Simulation summary

formula, symmetry, case, theory, remark, result
rhombohedral barium hexafluororhodate(IV) (BaRhF₆), R3̄m, "oxygen atom occupying a fluorine lattice site, dopant: O, 16.7%", optPBE-vdW, -, density of states within about 0.4 eV of the Fermi energy 0.111 states/eV per atom; electron spin polarization in an energy window around E_F -14.90 %; total magnetization of the cell 2 Bohr magnetons; largest atomic spin magnetic moment 0.924 Bohr magnetons
NbWTi2C4, R-3m, "neutral W vacancy, 32-atom cell", mTASK, -, density of states within about 0.4 eV of the Fermi energy 0.246 states/eV per atom
rhombohedral NbTi₄CN₄, R3̄m, -, optB88-vdW, -, density of states within about 0.4 eV of the Fermi energy 0.406 states/eV per atom
PtCoO2, R-3m, "Nb substituting for Co, 1 in 7", BEEF-vdW, doubtful, density of states within about 0.4 eV of the Fermi energy 0.469 states/eV per atom; electron spin polarization in an energy window around E_F 24.32 %; total magnetization of the cell 1.841 Bohr magnetons